Relaxed structures from a DFT study of these cases:
- N on O's site with added H near the interface of amorphous Al2O3 on bixbyite In2O3(001)
- N on O's site near the interface of amorphous Al2O3 on bixbyite In2O3(001)

They can include metastable forms and reference structures, such as a clean host or a free molecule. Learned potentials proposed many of the starting structures, and made any amorphous part.

A periodic cell (Al44In48O138), relaxed in r2SCAN:
230
Lattice="10.1571 0 0 0 10.1571 0 0 0 26.5713" pbc="T T T"
O 6.484 3.994 0.13
O 1.979 4.491 0.276
O 3.883 9.453 0.348
In 2.68 7.75 0.942
In 7.883 2.67 1.112
In 0.092 4.934 1.075
In 7.607 7.736 1.13
In 0.216 9.813 1.06
In 5.295 0.556 1.246
In 2.712 2.759 1.236
In 5.352 5.413 1.25
O 9.319 1.223 2.096
O 1.196 6.417 2.14
O 6.314 9.078 2.13
O 4.202 4.017 2.232
O 4.008 6.775 2.329
O 1.72 9.151 2.412
O 3.663 1.317 2.549
O 8.74 4.118 2.477
O 6.795 6.324 2.519
O 9.075 8.64 2.463
O 6.504 1.724 2.626
O 1.369 3.61 2.679
In 7.827 0.104 3.328
In 2.652 5.23 3.317
In 9.971 2.662 3.688
In 0.479 7.745 3.652
In 5.515 7.749 3.668
In 4.915 2.663 3.77
In 2.656 0.142 3.997
In 7.789 5.213 4.06
O 1.34 1.693 4.846
O 6.437 3.67 4.837
O 9.098 6.802 4.81
O 3.997 8.711 4.764
O 8.734 1.262 4.875
O 3.648 4.127 4.909
O 1.723 6.345 4.891
O 6.782 9.181 4.859
O 6.312 6.428 5.237
O 1.24 9.102 5.213
O 4.086 1.325 5.285
O 9.2 4.024 5.266
In 0.143 0.487 6.237
In 2.67 2.699 6.235
In 7.768 2.691 6.244
In 5.209 4.896 6.245
In 0.143 5.584 6.239
In 2.66 7.776 6.23
In 7.744 7.77 6.221
In 5.215 9.954 6.219
O 6.323 1.355 7.192
O 1.251 4.046 7.225
O 4.089 6.439 7.205
O 9.172 9.112 7.186
O 1.7 1.282 7.608
O 6.781 4.12 7.581
O 8.715 6.355 7.573
O 6.396 8.74 7.637
O 3.623 9.21 7.565
O 9.103 1.721 7.654
O 4.008 3.661 7.67
O 1.323 6.823 7.67
In 7.737 0.163 8.416
In 2.671 5.239 8.44
In 0.478 2.699 8.791
In 5.546 2.701 8.782
In 4.849 7.79 8.773
In 9.934 7.789 8.785
In 2.668 0.191 9.142
In 7.739 5.248 9.121
O 9.086 3.672 9.875
O 6.392 6.815 9.872
O 1.31 8.778 9.939
O 8.707 9.217 9.941
O 6.768 1.288 9.956
O 3.991 1.783 9.966
O 1.714 4.119 10.003
O 3.622 6.367 9.97
O 6.293 4.061 10.343
O 4.065 9.163 10.329
O 1.24 1.384 10.407
O 9.171 6.443 10.355
In 5.178 0.543 11.342
In 7.73 2.716 11.3
In 0.156 4.897 11.309
In 5.183 5.59 11.33
In 2.666 7.819 11.315
In 7.705 7.79 11.296
In 0.093 10.012 11.33
In 2.663 2.744 11.415
O 6.286 9.135 12.213
O 1.284 6.42 12.289
O 9.139 1.381 12.369
O 4.073 4.098 12.444
O 8.748 4.121 12.592
O 6.741 6.333 12.646
O 9.073 8.784 12.644
O 6.364 1.824 12.7
O 4.024 6.918 12.67
O 3.589 1.268 12.765
O 1.361 3.733 12.837
O 1.625 9.177 12.791
In 7.639 0.163 13.439
In 2.748 5.439 13.636
In 0.376 7.691 13.752
In 9.975 2.746 13.868
In 5.55 7.732 13.916
In 4.758 2.699 13.968
In 7.838 5.237 14.117
In 2.65 0.092 14.251
O 8.95 6.867 14.713
O 4.215 9.002 14.864
O 6.996 9.006 14.884
O 0.934 1.23 14.967
O 6.459 3.732 15.014
O 1.774 6.867 15.093
O 8.485 1.327 15.171
O 4.149 5.372 15.236
O 5.641 1.285 15.35
O 3.167 2.952 15.331
O 9.103 3.977 15.339
O 6.52 6.509 15.512
Al 7.06 2.191 15.784
Al 7.97 7.894 15.792
Al 9.824 0.537 16.085
Al 5.772 5.011 16.126
Al 4.747 10.138 16.115
O 3.089 0.574 16.379
O 1.352 4.001 16.417
Al 3.142 4.457 16.419
O 9.454 9.015 16.351
Al 2.021 2.047 16.487
Al 9.91 4.657 16.736
Al 1.58 6.893 16.843
O 4.788 3.982 17.212
O 10.049 6.377 17.194
O 7.499 4.874 17.354
O 0.554 1.223 17.459
O 7.229 2.025 17.544
O 5.659 9.732 17.549
O 2.783 5.848 17.644
O 7.692 7.822 17.573
O 1.361 8.32 17.904
Al 9.647 8.14 18.123
O 2.519 2.811 18.273
Al 7.882 3.447 18.393
O 9.641 3.849 18.36
Al 7.777 6.27 18.398
Al 4.24 3.118 18.599
Al 5.876 8.225 18.626
Al 6.481 0.744 18.703
O 4.114 7.885 18.84
Al 0.72 0.683 19.155
Al 1.093 3.555 19.205
O 6.252 6.519 19.223
Al 2.548 8.619 19.191
O 4.962 1.661 19.343
Al 3.311 6.105 19.387
O 9.595 9.564 19.357
O 9.001 6.878 19.54
O 2.4 0.164 19.662
O 6.824 3.841 19.706
O 4.262 4.48 19.705
O 6.7 9.376 19.703
O 7.701 1.402 20.005
O 0.373 2.153 20.12
O 1.821 4.85 20.16
O 2.141 7.284 20.27
Al 5.945 5.304 20.546
Al 8.219 9.794 20.619
Al 3.93 0.911 20.741
Al 6.521 2.517 20.935
O 4.378 6.281 21.141
Al 8.62 6.742 21.273
Al 3.753 4.125 21.444
Al 9.32 2.24 21.499
O 3.123 2.39 21.488
Al 1.659 6.105 21.582
O 5.548 1.194 21.729
O 7.316 5.653 21.686
O 5.486 3.913 21.816
O 7.939 8.342 21.797
O 3.737 9.474 21.751
O 9.231 0.491 21.932
O 10.082 6.07 22.041
O 7.813 2.921 22.075
Al 4.001 7.689 22.15
O 0.173 3.342 22.487
O 2.52 4.622 22.615
Al 1.844 2.812 22.79
O 2.426 7.284 22.831
O 1.509 0.943 22.954
Al 6.971 4.218 23.058
Al 2.957 10.13 23.193
Al 6.96 8.268 23.322
Al 0.012 0.047 23.364
Al 10.001 4.899 23.412
Al 5.747 1.161 23.471
O 5.232 7.717 23.462
O 0.139 8.548 23.938
O 6.921 9.996 23.965
O 4.125 0.903 24.119
O 6.202 2.697 24.16
O 8.458 4.648 24.155
O 6.154 5.371 24.153
O 7.969 7.361 24.428
Al 1.785 7.662 24.508
O 1.671 3.143 24.578
O 0.894 5.837 24.565
O 2.538 9.303 24.639
O 9.499 1.035 24.745
Al 4.854 6.338 24.866
Al 2.353 4.848 25.17
Al 7.516 5.779 25.244
O 4.131 4.554 25.274
Al 7.94 0.336 25.361
O 3.159 6.779 25.443
Al 9.472 7.761 25.384
Al 0.484 2.226 25.546
Al 5.292 3.241 25.565
Al 3.245 0.442 25.74
O 6.039 6.709 26.278
O 0.897 8.056 26.318
O 8.63 9.133 26.298
O 4.235 1.985 26.43
O 1.606 1.145 26.504
O 6.96 1.146 26.516
O 9.61 3.195 26.549
O 8.811 6.321 26.533
